{"compound": "Al4InBP6", "space_group": "P3m1", "method": "DFT (r2SCAN)", "electron effective mass m* [m₀]": 0.17}
{"compound": "Ti3Ta2C2N3", "space_group": "P-6m2", "method": "hybrid DFT (HSE06)", "V/N [Å³ per atom]": 10.4}
{"compound": "Al3BP3As", "space_group": "Pmm2", "system": "-0.5% biaxial strain parallel to (001)", "method": "DFT-PBEsol", "theoretical min. direct gap [eV]": 0.576}
{"compound": "AgCu2AuSn2", "space_group": "I4mm", "system": "+3.6% shear strain between [110] and [001]", "method": "DFT (r2SCAN)", "density of states N(E) averaged over approximately EF ± 0.2 eV [states/eV per atom]": 0.298, "energy difference ΔE with respect to the unstrained lattice [meV atom⁻¹]": 1.449, "shear stress component [GPa]": 0.660}
{"compound": "L12 Co3Nb", "space_group": "Pm-3m", "method": "MACE-MPA-0 (machine-learned potential)", "softest optical mode frequency at q = 0 (negative if unstable) [cm⁻¹]": 149.3}
{"compound": "Ti2NbHfC4", "space_group": "P2/m", "method": "HSEsol+SOC", "theoretical Eg [eV]": 0.00}
{"compound": "In3AlSb4", "space_group": "Amm2", "method": "mTASK", "theoretical min. direct gap [eV]": 0.880}
{"compound": "LaPdSb", "space_group": "F-43m", "method": "PET-OMat-S (machine-learned potential)", "longitudinal sound speed in the polycrystalline material [km s⁻¹]": 4.015, "transverse wave speed cT in a polycrystalline solid [km s⁻¹]": 2.157, "Debye temperature ΘD from the average sound velocity [K]": 239.6}
{"compound": "BeCaBaSb2", "space_group": "Cmc21", "system": "pressurized to 2 GPa", "method": "DFT-PBEsol", "softest optical mode frequency at q = 0 (negative if unstable) [cm⁻¹]": 54.45}
{"compound": "high-temperature hexagonal barium aluminate", "system": "+1.8% [1-100]/[0001] shear strain", "method": "DFT (r2SCAN)", "energy difference ΔE with respect to the unstrained lattice [meV atom⁻¹]": 0.422, "shear stress component [GPa]": 0.523}
{"compound": "NaCl", "space_group": "Cmcm", "method": "r2SCAN+rVV10", "ΔEf [eV atom⁻¹]": -2.06, "lab value": "NaCl (phase not stated): formation enthalpy -411 kJ/mol (from Born-Haber cycle sum)"}
{"compound": "In2Cu2MgS5", "space_group": "Cm", "method": "DFT (r2SCAN)", "V/N [Å³ per atom]": 21.5}
{"compound": "CuZr2As4", "space_group": "P-4m2", "method": "MACE-MPA-0 (machine-learned potential)", "c44 [GPa]": 67.03, "Poisson's ratio (Hill)": 0.289, "longitudinal sound speed in the polycrystalline material [km s⁻¹]": 5.307, "transverse wave speed cT in a polycrystalline solid [km s⁻¹]": 2.890, "Debye temperature ΘD from the average sound velocity [K]": 363.3}
{"compound": "nickel metasilicate (NiSiO3)", "space_group": "R-3", "system": "-2.25% [0001] uniaxial strain, lateral dimensions fixed", "method": "DFT (r2SCAN)", "remark": "without LO-TO splitting", "highest Γ-point phonon frequency [cm⁻¹]": 813}
{"compound": "Be2Zn3S2Te3", "space_group": "R3m", "method": "DFT (r2SCAN)", "V/N [Å³ per atom]": 22.7}
{"compound": "ZnBe3Se3Te", "space_group": "Pm", "method": "DFT-PBEsol", "transverse wave speed cT in a polycrystalline solid [km s⁻¹]": 2.873, "Debye temperature ΘD from the average sound velocity [K]": 353.1}